Task: estimate the PET-OMat corrected by r²SCAN, by classical dynamics result for orthorhombic Sr3Cu3Mn2O4S3 (Pmm2) (element: Cu, temperature: 600, vacancies: 0).
Answer: logarithm of the copper tracer diffusion coefficient D* (or its upper limit) in the pristine crystal at 600 K -5.15 log₁₀ of cm²/s and Arrhenius activation energy of copper diffusivity in the pristine bulk crystal from MD simulations using a DFT-corrected machine-learning potential 0.16 eV

Task: estimate the PET-MAD corrected by r²SCAN, by classical dynamics result for orthorhombic CuSbSe (Pmn21) (remark: an upper limit).
Answer: logarithm of the copper tracer diffusion coefficient D* (or its upper limit) in the pristine crystal at 600 K -8.57 log₁₀ of cm²/s

Task: estimate the PET-MAD corrected by r²SCAN, by classical dynamics result for Cu2Se (P4212) (element: Cu, temperature: 600, vacancies: 0) (remark: an upper limit).
Answer: logarithm of the copper tracer diffusion coefficient D* (or its upper limit) in the pristine crystal at 600 K -5.16 log₁₀ of cm²/s

Task: estimate the PET-MAD corrected by r²SCAN, by classical dynamics result for trigonal Cu7Se4 (P-3m1).
Answer: logarithm of the copper tracer diffusion coefficient D* (or its upper limit) in the pristine crystal at 600 K -5.30 log₁₀ of cm²/s

Task: estimate the PET-MAD corrected by r²SCAN, by classical dynamics result for orthorhombic copper germanium selenide (remark: an upper limit).
Answer: logarithm of the copper tracer diffusion coefficient D* (or its upper limit) in the pristine crystal at 600 K -8.57 log₁₀ of cm²/s

Task: estimate the PET-OMat corrected by r²SCAN, by classical dynamics result for mawsonite (Cu6Fe2SnS8) (remark: an upper limit).
Answer: logarithm of the copper tracer diffusion coefficient D* (or its upper limit) in the pristine crystal at 600 K -8.46 log₁₀ of cm²/s and log σ_ion (or upper bound) for Cu in the ideal lattice from DFT-corrected MLIP MD at T = 600 K -3.69 S/cm

Q: What does PET-MAD corrected by r²SCAN, by classical dynamics give for rhombohedral CaCu4S3 (R-3m) (element: Cu, temperature: 600, vacancies: 0)?
A: The logarithm of the copper tracer diffusion coefficient D* (or its upper limit) in the pristine crystal at 600 K is -5.50 log₁₀ of cm²/s, the log σ_ion (or upper bound) for Cu in the ideal lattice from DFT-corrected MLIP MD at T = 600 K is -0.24 S/cm and the Arrhenius activation energy of copper diffusivity in the pristine bulk crystal from MD simulations using a DFT-corrected machine-learning potential is 0.22 eV.

Q: What does PET-MAD corrected by r²SCAN, by classical dynamics give for hexagonal NaCu5S3 (P6322) (remark: an upper limit)?
A: The logarithm of the copper tracer diffusion coefficient D* (or its upper limit) in the pristine crystal at 600 K is -9.13 log₁₀ of cm²/s.

Task: estimate the PET-MAD corrected by r²SCAN, by classical dynamics result for Cu2S (P-31c) (element: Cu, temperature: 600, vacancies: 0).
Answer: logarithm of the copper tracer diffusion coefficient D* (or its upper limit) in the pristine crystal at 600 K -5.01 log₁₀ of cm²/s, log σ_ion (or upper bound) for Cu in the ideal lattice from DFT-corrected MLIP MD at T = 600 K 0.33 S/cm and Arrhenius activation energy of copper diffusivity in the pristine bulk crystal from MD simulations using a DFT-corrected machine-learning potential 0.19 eV

Task: estimate the PET-MAD corrected by r²SCAN, by classical dynamics result for trigonal CuTi3S6 (P-31m) (element: Cu, temperature: 600, vacancies: 0).
Answer: logarithm of the copper tracer diffusion coefficient D* (or its upper limit) in the pristine crystal at 600 K -5.16 log₁₀ of cm²/s and Arrhenius activation energy of copper diffusivity in the pristine bulk crystal from MD simulations using a DFT-corrected machine-learning potential 0.25 eV

Task: estimate the PET-MAD corrected by r²SCAN, by classical dynamics result for trigonal CuZr3S6 (P31m) (element: Cu, temperature: 600, vacancies: 0).
Answer: logarithm of the copper tracer diffusion coefficient D* (or its upper limit) in the pristine crystal at 600 K -5.19 log₁₀ of cm²/s